DFT results

We ran r²SCAN on a statistically disordered mixed crystal of Sr<sub>0.5</sub>Ba<sub>0.5</sub>WO<sub>4</sub> [No. 88] and found that its heat of formation is -2.88 eV/atom.
When Ba2VSi2O8 [P4bm] is calculated with r2SCAN+U, the heat of formation is -3.17 eV/atom.
When UNi2B2C [I4/mmm] is calculated with r²SCAN, the heat of formation is -0.44 eV/atom.
We ran r2SCAN+rVV10 on Cs<sub>2</sub>SnSe<sub>2</sub>S [No. 12] and found that its heat of formation is -1.13 eV/atom.
When a statistically disordered mixed crystal of Bi<sub>4</sub>Te<sub>2.25</sub>Se<sub>0.75</sub> [No. 166] is calculated with r2SCAN+rVV10, the heat of formation is -0.22 eV/atom.
We ran r2SCAN+rVV10 on a statistically disordered mixed crystal of CdSn<sub>0.5</sub>Si<sub>0.5</sub>As<sub>2</sub> [No. 122] and found that its heat of formation is -0.17 eV/atom.
We ran r2SCAN+rVV10 on TlLaGeSe<sub>4</sub> [No. 61] and found that its heat of formation is -1.13 eV/atom.
We ran r2SCAN+U+rVV10 on calcium manganese iodide (Ca<sub>2</sub>MnI<sub>6</sub>) [No. 148] and found that its heat of formation is -1.50 eV/atom.
We ran r2SCAN+rVV10 on a statistically disordered mixed crystal of ZnSnAs<sub>0.5</sub>P<sub>1.5</sub> [No. 122] and found that its heat of formation is -0.26 eV/atom.
We ran r²SCAN on copper tin sulfide (Cu<sub>5</sub>Sn<sub>2</sub>S<sub>7</sub>) [No. 5] and found that its heat of formation is -0.44 eV/atom.
We ran r²SCAN on Sc4S3 [Cmmm] and found that its heat of formation is -1.81 eV/atom.
When Ba6Pt2As [C2/m] is calculated with r2SCAN+rVV10, the heat of formation is -0.79 eV/atom.
When LaGdO<sub>2</sub>Br<sub>2</sub> [No. 99] is calculated with r2SCAN+rVV10, the heat of formation is -3.26 eV/atom.
We ran r2SCAN+rVV10 on a statistically disordered mixed crystal of Bi<sub>1.917</sub>Ir<sub>0.083</sub>Te<sub>3</sub> [No. 166] and found that its heat of formation is -0.26 eV/atom.
We ran r²SCAN on a statistically disordered mixed crystal of Ti<sub>3</sub>Si<sub>0.25</sub>As<sub>0.75</sub> [No. 86] and found that its heat of formation is -0.69 eV/atom.
When a statistically disordered mixed crystal of W<sub>1.25</sub>V<sub>3.75</sub>Si<sub>3</sub> [No. 140] is calculated with r²SCAN, the heat of formation is -0.54 eV/atom.
We ran r2SCAN+rVV10 on Bi<sub>3</sub>SbS<sub>6</sub> [No. 11] and found that its heat of formation is -0.39 eV/atom.
When weberite-type Y<sub>3</sub>TaO<sub>7</sub> [No. 20] is calculated with r²SCAN, the heat of formation is -3.71 eV/atom.
When a statistically disordered mixed crystal of Y<sub>0.754</sub>Ho<sub>0.246</sub>N [No. 225] is calculated with r²SCAN, the heat of formation is -1.98 eV/atom.
We ran r²SCAN on La2O2(O2) [C2/m] and found that its heat of formation is -3.14 eV/atom.
When a statistically disordered mixed crystal of Zn<sub>0.375</sub>Mg<sub>0.625</sub>V<sub>2</sub>O<sub>4</sub> [No. 88] is calculated with r2SCAN+U, the heat of formation is -2.56 eV/atom.
When a statistically disordered mixed crystal of Be<sub>0.933</sub>Ag<sub>0.067</sub>Se [No. 216] is calculated with r²SCAN (remark: Its Ag was calculated without spin, though such an ion may have a moment. In our three tests the state with spin was the lower, so these values may be a wrong state's), the heat of formation is -0.85 eV/atom.
When cadmium manganese bromide (Cd<sub>2</sub>MnBr<sub>6</sub>) [No. 162] is calculated with r2SCAN+U+rVV10, the heat of formation is -1.12 eV/atom.
When a statistically disordered mixed crystal of ZnAl<sub>1.75</sub>Ga<sub>0.25</sub>O<sub>4</sub> [No. 227] is calculated with r²SCAN, the heat of formation is -2.78 eV/atom.